Calculated properties

crystal  space group  system  method  remark  result
Pb₂Cd₂S₃Te  R3m  -  r²SCAN  -  mh* (harmonic average over directions) 0.944 m_0
V₄Co₅Sb₅  I4̄  (100) plane strained biaxially by -1%  r²SCAN  doubtful  mh* (harmonic average over directions) 1.570 m_0
Ca₂GaSe₄  P2₁/c  -  r²SCAN  doubtful  mh* (harmonic average over directions) 4.962 m_0
C₂Cl₄N₃P  Cmcm  P = 0.5 GPa  r2SCAN+rVV10  -  mh* (harmonic average over directions) 1.657 m_0
Cd4Mg3ZnS2Te6  Cm  +3% shear strain between [010] and [100]  GGA-PBEsol  -  mh* (harmonic average over directions) 0.292 m_0; elastic strain energy 1.018 meV per atom; shearing stress (τ) 0.360 GPa
CoSb2-type IrN₂  -  uniaxial strain ∥ [010]: -0.5%  r²SCAN  -  mh* (harmonic average over directions) 0.391 m_0; elastic strain energy 0.650 meV per atom; uniaxial stress (tension positive) -4.213 GPa
Tl2SCl4Br2  I4/mmm  -  r²SCAN  doubtful: two programs disagree under PBEsol  mh* (harmonic average over directions) 3.626 m_0
β-NaC₂N₃  -  with the lattice vectors of AgC₂N₃  GGA-PBEsol  -  mh* (harmonic average over directions) 2.970 m_0
Ca₄Hf₃O₁₀  I4/mmm  with the lattice vectors of Sr₄Hf₃O₁₀  GGA-PBEsol  -  mh* (harmonic average over directions) 1.363 m_0
MgHgS2  P3m1  -  GGA-PBEsol  -  mh* (harmonic average over directions) 0.300 m_0
C₇H₃ClN₂O₂  P1̄  (001) plane strained biaxially by +1.5%  r2SCAN+rVV10  -  mh* (harmonic average over directions) 3.037 m_0; elastic strain energy 0.276 meV per atom; average in-plane normal stress (+ tensile, − compressive) 0.247 GPa
MgCdS2  P3m1  +2% biaxial strain in the (10-10) plane  DFT-LDA  -  mh* (harmonic average over directions) 0.477 m_0; elastic strain energy 4.738 meV per atom; average in-plane normal stress (+ tensile, − compressive) 1.664 GPa
GaAl4As5  I-4m2  -  GGA-PBEsol  -  mh* (harmonic average over directions) 0.203 m_0
SrB₂PtO₆  R3̄  (0001) plane strained biaxially by -2.4%  mBJ  -  mh* (harmonic average over directions) 3.140 m_0
BaYO6I  P312  -  GGA-PBEsol  -  mh* (harmonic average over directions) 1.450 m_0
LaAlF₆  Fm3̄m  uniaxial strain ∥ [110]: -2%  EV93  doubtful  mh* (harmonic average over directions) 5.800 m_0